Calculated properties

r2SCAN+rVV10 run on TiN(111), with a full layer of NH in the places of the next N, surface N atom (bonded to 3 Ti, and to Ti of the adsorbate; level with the adsorbate-free surface's top heavy atom) beside the adsorbed product of the step N-H* + TiI4 → N-TiI3* + HI, coverage 1.08 per nm² (remark: an idealized termination; the product may have lower forms) finished: shortest bond length N-Ti = 2.02 Å, longest bond length N-Ti = 2.05 Å, bond length N-Ti (to the adsorbate) = 1.91 Å